Calculated properties

| Formula | Case | Method | Remark | Result |
|---|---|---|---|---|
| GaN | hydrogen–boron defect pair (H(i)–B(Ga)), charge +1, Cs symmetry, local vibrational mode: the highest of 13, mainly a stretch of N-H | PBEsol at r2SCAN's lattice | - | ν_harm 3375 cm^-1 |
| β-Si3N4 | vacancy–magnesium defect pair (V(N)–Mg(Si)), charge -1, Cs symmetry, local vibrational mode: the 2nd highest of 2, mostly of atoms other than the defect's Mg | HSE06 at r2SCAN's lattice | may lie within the host's longitudinal optical band | ν_harm 1185 cm^-1 |
| hydroxylated α-Al2O3(0001) surface with 15.3 bridging OH groups per nm² | band of the bend of OH bonded to two Al (the 3rd highest in wavenumber of 3 such; one mode per cell) at the reacting site before the step O-H* + SiMe3(NMe2) → O-SiMe3* + HNMe2, 1.4 nm² cell | rev-vdW-DF2 | such values missed their lab check in r2SCAN+rVV10; less sure, as it couples to atoms that were held | ν̃_harm 747 cm^-1 |
| gaseous MgF2⁺ | doublet, cation of: magnesium difluoride | ωB97X-D3(BJ) | - | harmonic normal-mode frequency no. 1 of 3 counted from the lowest 330 cm^-1; harmonic normal-mode frequency no. 2 of 3 counted from the lowest 473 cm^-1; harmonic normal-mode frequency no. 3 of 3 counted from the lowest 680 cm^-1 |